tetragonal CaY2In9 in P4/mmm | DFT (PBEsol) | density of states N(E) averaged over approximately EF ± 0.4 eV: 0.451 states/eV per atom
rhombohedral Ca2Rh3P in R-3m, neutral calcium vacancy, 24 atoms per supercell | HSE12s | density of states N(E) averaged over approximately EF ± 0.4 eV: 0.344 states/eV per atom
orthorhombic AuAg12Sn3 in Amm2 | AM05 | density of states N(E) averaged over approximately EF ± 0.4 eV: 0.290 states/eV per atom
trigonal RhSn in P-3m1, cobalt on the rhodium site, 1 of 18 replaced | r2SCAN meta-GGA | density of states N(E) averaged over approximately EF ± 0.4 eV: 0.405 states/eV per atom
hexagonal ZrFe6P4 in P-6m2, neutral iron antisite on the phosphorus site (9-fold site), 33 atoms per supercell | HISS | density of states N(E) averaged over approximately EF ± 0.4 eV: 0.202 states/eV per atom
rhombohedral Bi2AsSe in R-3m, neutral arsenic antisite on the bismuth site, 28 atoms per supercell | vdW-DF3-opt2 | density of states N(E) averaged over approximately EF ± 0.4 eV: 0.483 states/eV per atom
Ta4SiSe8 in F-43m | DFT (PBEsol) | density of states N(E) averaged over approximately EF ± 0.4 eV: 0.566 states/eV per atom
Cu3AsS4 in P-43m, Ge substituting for S, 1 in 16 | DFT-LDA (remark: doubtful: the average over energy may be far from the value at the Fermi level itself, and can even change the other way) | density of states N(E) averaged over approximately EF ± 0.4 eV: 0.373 states/eV per atom
orthorhombic Au4ZnGe in Fddd, neutral germanium vacancy, 36 atoms per supercell | optPBE-vdW | density of states N(E) averaged over approximately EF ± 0.4 eV: 0.360 states/eV per atom
triclinic Mg10LaPd2 in P-1, neutral magnesium vacancy (10-fold site), 26 atoms per supercell | AM05 | density of states N(E) averaged over approximately EF ± 0.4 eV: 0.546 states/eV per atom
tetragonal CrPt6Ga in P4/mmm, manganese on the gallium site, 1 of 4 replaced | DFT (PBEsol) | density of states N(E) averaged over approximately EF ± 0.4 eV: 0.921 states/eV per atom | spin polarization near EF: 45.15 % | net magnetic moment of the simulation cell (spin only): 13.86 Bohr magnetons | highest spin moment of any atom: 3.791 Bohr magnetons
trigonal TaW2CN2 in P3m1 | LAK | density of states N(E) averaged over approximately EF ± 0.4 eV: 0.293 states/eV per atom
orthorhombic Ti8Al7Ge in Imma, dopants on mutually distant sites | SOGGA | density of states N(E) averaged over approximately EF ± 0.4 eV: 0.846 states/eV per atom
rhombohedral ordered HfGa0.5Al1.5 in R-3m, neutral aluminum antisite on the hafnium site, 24 atoms per supercell | TM | density of states N(E) averaged over approximately EF ± 0.4 eV: 0.384 states/eV per atom
trigonal PdAuNiSn2 in P3m1, lead on the tin site (next to 3 Ni and 3 Pd), 1 of 12 replaced | HSE06 hybrid DFT | density of states N(E) averaged over approximately EF ± 0.4 eV: 0.268 states/eV per atom
trigonal ZrSnS2Te2 in P3m1, bismuth on the tin site (next to 6 S), 1 of 8 replaced | rVV10 | density of states N(E) averaged over approximately EF ± 0.4 eV: 0.414 states/eV per atom
tetragonal TaNb14Rh in P4/mmm, neutral niobium vacancy (site 3 of 5), 32 atoms per supercell | r2SCAN meta-GGA | density of states N(E) averaged over approximately EF ± 0.4 eV: 1.039 states/eV per atom
tetragonal Ba4Rh2Ag in I-42d, copper on the silver site, 1 of 4 replaced | DFT (PBEsol) | density of states N(E) averaged over approximately EF ± 0.4 eV: 0.487 states/eV per atom
TiMo2AlC2 MAX phase, lead on the molybdenum site, 1 of 16 replaced | r2SCAN meta-GGA | density of states N(E) averaged over approximately EF ± 0.4 eV: 0.448 states/eV per atom
orthorhombic TaMo3Se7Cl in Amm2, closely spaced impurity pair | MS0 | density of states N(E) averaged over approximately EF ± 0.4 eV: 0.395 states/eV per atom
rhombohedral Sc2ZnAl3 in R-3m, niobium on the scandium site, 1 of 8 replaced | DFT (PBEsol) | density of states N(E) averaged over approximately EF ± 0.4 eV: 0.643 states/eV per atom
AgCu2Al4 in Fmm2 | r²SCAN+D4 | density of states N(E) averaged over approximately EF ± 0.4 eV: 0.335 states/eV per atom
tetragonal Nb5Se4 in I4/m, tin on the niobium site (12-fold site), 1 of 15 replaced | GFN1-xTB (tight binding) | density of states N(E) averaged over approximately EF ± 0.4 eV: 1.378 states/eV per atom
Sr3La3ScSe8 in R-3m, neutral Se vacancy (6-fold site), 30-atom cell | DFT (PBEsol) | density of states N(E) averaged over approximately EF ± 0.4 eV: 0.424 states/eV per atom